formula & symmetry & system & functional & ¹⁷O A-tensor eigenvalue of smallest magnitude [MHz] & intermediate-magnitude principal value of the ¹⁷O hyperfine tensor [MHz] & oxygen-17 hyperfine interaction tensor eigenvalue farthest from zero [MHz] & core-polarization contribution to the ¹⁷O isotropic hyperfine coupling constant [MHz] \\
\hline
monoclinic HfO2 & P21/c & F on O's site next to Nb on Hf's site, charge 0, spin 1, on the O site with 3 Hf at a mean 2.08 Å, about C1 symmetry, nucleus: O with 3 Hf at 2.12 to 2.22 Å and 1 Nb at 2.17 Å, 2.17 Å from the atom with the most spin & HSE06 hybrid DFT & 0.15 & 1.41 & 5.35 & 1.04 \\